Within r2SCAN+rVV10, V2WMoTe8 [P-6m2] is found to have a maximum site-projected spin moment of 1.202 μB. zincochromite (zinc chromite) (+2.4% isotropic strain within the (001) plane) was studied in LDA+U (remark: not the ground state), where its maximum site-projected spin moment equals 2.943 μB. CrVMoO7 [P-1] was studied in PBE+U, where its maximum site-projected spin moment equals 2.880 μB. Within RPBE+U, H2CoSeO5 [C2/c] is found to have a maximum site-projected spin moment of 2.753 μB.